DFT results

Q: What does HSE06 on r2SCAN geometries give for an O atom (bonded to 3 In and 1 Zn; 3.00 Å from the defect) at interstitial H (charge -1; as a hydroxyl; nearest metals In at 2.5 Å, In at 2.5 Å, In at 2.8 Å, Zn at 2.8 Å and In at 3.0 Å) in amorphous InGaZnO4 generated with a cooling rate of 270 K/ps (remark: such values missed their lab check; a learned potential made the glass; metals trap two of the electrons, and in HSE06 such forms are almost never as stable as charge +1)?
A: The ¹⁷O quadrupole coupling constant (C_Q) is 2.55 MHz.

Task: estimate the HSE06 result for a substitutional Ga impurity at the Si site in alpha-quartz silicon(IV) oxide (space group P3_221) (charge +1, spin 1, about C1 symmetry, nucleus: O with 2 Si at 1.59 to 1.64 Å, 2.56 Å from the atom with the most spin) (remark: HSE06, which gave the structure, may spread the hole too far).
Answer: ¹⁷O A-tensor eigenvalue of smallest magnitude 3.32 MHz, ¹⁷O principal hyperfine coupling constant (middle by magnitude) 3.49 MHz, ¹⁷O A-tensor eigenvalue of largest magnitude -9.31 MHz and core contribution to the ¹⁷O Fermi contact term 3.43 MHz